When the Zn_Cu defect in Cu₃Se₃Y [R3̄] (on 1 of 12 sublattice sites) is calculated with HSE06 hybrid DFT (remark: doubtful: it includes the strain energy of another functional's geometry), the energy of substitution is 1.34 eV.
When the (110) surface of FeRhPdZn [F-43m] (6.3 Å film) is calculated with r²SCAN+rVV10, the net spin moment is 1.05 μ_B/atom.
We ran DFT (PBEsol) on AlLa₂Pt (112̄0) [R3m] (t_film = 6.8 Å) and found that its workfunction is 3.36 eV.
We ran DFT (PBEsol) on the neutral Vac_Nb defect in NbPd₉Ti₂ [P4/mmm] (relative to the pure elements, supercell of 48 atoms) and found that its formation enthalpy is -0.19 eV.